PET-OMat-S (machine-learned potential) predicts that ordered Mg0.5Zn0.5F2 (I4_1/amd) has a cell volume per atom of 10.7 Å^3/atom.
DFT (PBEsol) gives rock-salt HfC (Fm-3m) (remark: without LO-TO splitting) a top zone-centre optical mode of 456 1/cm.
DFT (PBE) gives Be2Zn3Se2Te3 (R3m) (remark: doubtful) an average high-frequency dielectric constant of 7.827 and a zero-frequency electronic refractive index (directional average) of 2.798.
PBE+D3(BJ) gives Ga3PAs2 (P3m1) a C33 of 150.9 GPa, a C44 of 39.07 GPa, a Poisson's ratio ν_H in the Hill approximation of 0.253, an empirically estimated Vickers hardness of 6.679 GPa, a v_L (polycrystal) of 5.254 km/s and a S-wave velocity of the polycrystalline material of 3.023 km/s.
DFT (r2SCAN) predicts that SrBi2TiO6 (P4/mmm) has a crystal density of 6.823 g/cm3, a mean nearest-neighbour (NN) spacing of 2.311 Å, a unit-cell parameter a of 4.293 Å, a unit cell dimension c of 8.577 Å and an average nearest-neighbor distance at the 6-coordinate Bi site of 2.146 Å.
DFT-LDA predicts that WTiP2Cl2 (P-6m2) has a computed E_g of 0.00 eV.
DFT (r2SCAN) gives ordered In2Sn0.5Si0.5O5 (Amm2) a computed min. direct gap of 2.166 eV.
DFT (PBE) gives ordered Sn0.375Si0.125Ge0.5 (P3m1) (biaxially strained by -1.5% in the (11-20) plane) a unit-cell parameter a of 4.229 Å, a unit cell dimension c of 13.97 Å, a crystal density of 5.102 g/cm3, a mean nearest-neighbour (NN) spacing of 2.554 Å, a shortest bond length from Ge to its first coordination sphere of 2.445 Å and a longest Ge bond length in the first coordination shell of 2.648 Å.